DFT results

- AgNi2Ga (P4/mmm, #123): WC D(E) averaged from about 0.4 eV below to about 0.4 eV above EF 0.546 states/eV per atom
- RuGe (Pnma): HISS D(E) averaged from about 0.4 eV below to about 0.4 eV above EF 0.439 states/eV per atom, maximum zone-centre phonon frequency ω_max of the modelled cell 295.9 cm^-1
- BaCo2Cu (Cm): DFT-r2SCAN D(E) averaged from about 0.4 eV below to about 0.4 eV above EF 0.780 states/eV per atom, spin polarization near EF -49.73 %, maximum zone-centre phonon frequency ω_max of the modelled cell 281.8 cm^-1, maximum atom-resolved spin moment 1.711 μ_B
- ordered InAs0.5P0.5 (P4/mmm, #123): DFT-PBEsol D(E) averaged from about 0.4 eV below to about 0.4 eV above EF 0.496 states/eV per atom, maximum zone-centre phonon frequency ω_max of the modelled cell 219.3 cm^-1, mixing enthalpy with respect to Fm-3m InP and Fm-3m InAs 12.63 meV per atom
- WMo2O8 (P-3m1, #164), -3% isotropic strain within the (0001) plane: BEEF-vdW D(E) averaged from about 0.4 eV below to about 0.4 eV above EF 0.258 states/eV per atom
- Lu2ZrN3 (P-3m1, #164): HSE12 D(E) averaged from about 0.4 eV below to about 0.4 eV above EF 0.138 states/eV per atom
- PdTe2 (P-3m1, #164): mBEEF D(E) averaged from about 0.4 eV below to about 0.4 eV above EF 0.436 states/eV per atom
- Au (Im-3m, #229): DFT (LDA) D(E) averaged from about 0.4 eV below to about 0.4 eV above EF 0.272 states/eV per atom
- YAlGe (P2_1/m, #11): r²SCAN+SOC D(E) averaged from about 0.4 eV below to about 0.4 eV above EF 0.278 states/eV per atom
- Ta4Mo3 (P6/mmm, #191): TM D(E) averaged from about 0.4 eV below to about 0.4 eV above EF 0.810 states/eV per atom
- NbN (Pm-3m, #221): AM05 D(E) averaged from about 0.4 eV below to about 0.4 eV above EF 0.708 states/eV per atom
- La4Pt4SbP3 (Imm2, #44): r²SCAN-L D(E) averaged from about 0.4 eV below to about 0.4 eV above EF 0.413 states/eV per atom
- Ca3Cd6BiSb2 (C2/m): DFT-r2SCAN (remark: doubtful) D(E) averaged from about 0.4 eV below to about 0.4 eV above EF 0.326 states/eV per atom
- LaPtSi3 (Fmm2, #42): DFT (LDA) D(E) averaged from about 0.4 eV below to about 0.4 eV above EF 0.303 states/eV per atom
- PdIn (R-3m, #166): LAK D(E) averaged from about 0.4 eV below to about 0.4 eV above EF 0.341 states/eV per atom
- BaCdAu2Zn (F222, #22): DFT-PBEsol (remark: doubtful) D(E) averaged from about 0.4 eV below to about 0.4 eV above EF 0.471 states/eV per atom
- Hf3ZrPd6Ag2 (I4mm, #107): DFT-PBEsol D(E) averaged from about 0.4 eV below to about 0.4 eV above EF 0.428 states/eV per atom, maximum zone-centre phonon frequency ω_max of the modelled cell 197.1 cm^-1, mixing enthalpy with respect to P4mm Hf2Pd3Ag and P4mm Zr2Pd3Ag -0.542 meV per atom
- Ba3Ti2S6 (I4/mmm, #139): DFT-r2SCAN D(E) averaged from about 0.4 eV below to about 0.4 eV above EF 0.538 states/eV per atom, spin polarization near EF 68.71 %, maximum atom-resolved spin moment 0.610 μ_B
- Nb2Au3 (Fmmm, #69): DFT-HSE06 D(E) averaged from about 0.4 eV below to about 0.4 eV above EF 0.569 states/eV per atom
- CrHfAs2 (P-3m1, #164): HSEsol D(E) averaged from about 0.4 eV below to about 0.4 eV above EF 0.322 states/eV per atom, maximum atom-resolved spin moment 3.294 μ_B
- TiMo3S2Se6 (P3m1, #156), -4.5% isotropic strain within the (0001) plane: rVV10 D(E) averaged from about 0.4 eV below to about 0.4 eV above EF 0.271 states/eV per atom, strain energy 53.81 meV per atom, average of the two in-plane principal stresses (tension taken as positive) -9.496 GPa
- Hf2Ti4CN5 (P3m1): DFT-PBEsol D(E) averaged from about 0.4 eV below to about 0.4 eV above EF 0.350 states/eV per atom, VRH shear modulus G 191.5 GPa, Young's modulus E in the Hill approximation 468.3 GPa, C11 526.1 GPa, C12 140.3 GPa, C13 175.9 GPa
- CuHgAl4 (P4/mmm, #123): WC D(E) averaged from about 0.4 eV below to about 0.4 eV above EF 0.311 states/eV per atom, maximum zone-centre phonon frequency ω_max of the modelled cell 342.5 cm^-1
- Co3Pt6Cu2Ni (C2/m, #12): HSE12 D(E) averaged from about 0.4 eV below to about 0.4 eV above EF 0.322 states/eV per atom, spin polarization near EF -19.04 %, maximum atom-resolved spin moment 2.432 μ_B
- Ni2PtSe6 (R-3, #148): HSE06+D3(BJ) D(E) averaged from about 0.4 eV below to about 0.4 eV above EF 0.301 states/eV per atom, maximum zone-centre phonon frequency ω_max of the modelled cell 298.9 cm^-1, mixing enthalpy with respect to P-3m1 NiSe2 and P-3m1 PtSe2 8.149 meV per atom
- Zr2AgIn (Cmmm): WC D(E) averaged from about 0.4 eV below to about 0.4 eV above EF 0.807 states/eV per atom
- Ta4CoGe (I422, #97): DFT-r2SCAN D(E) averaged from about 0.4 eV below to about 0.4 eV above EF 0.783 states/eV per atom, maximum zone-centre phonon frequency ω_max of the modelled cell 290.7 cm^-1
- NbO2 (C2/m, #12): DFT (LDA) D(E) averaged from about 0.4 eV below to about 0.4 eV above EF 0.376 states/eV per atom
- TaWV2S8 (Pmm2), +1.6% biaxial strain in the (010) plane: DFT-r2SCAN D(E) averaged from about 0.4 eV below to about 0.4 eV above EF 0.278 states/eV per atom, spin polarization near EF -29.22 %, maximum atom-resolved spin moment 1.302 μ_B
- Cr3CoSn2 (P4mm, #99): DFT-r2SCAN (remark: doubtful) D(E) averaged from about 0.4 eV below to about 0.4 eV above EF 0.570 states/eV per atom, spin polarization near EF 30.48 %, maximum atom-resolved spin moment 2.911 μ_B
- Mg4IrCu (I422, #97): MS-B86bl D(E) averaged from about 0.4 eV below to about 0.4 eV above EF 0.301 states/eV per atom
- La2AlGa (Pm): HSE03 D(E) averaged from about 0.4 eV below to about 0.4 eV above EF 0.895 states/eV per atom, maximum zone-centre phonon frequency ω_max of the modelled cell 272.4 cm^-1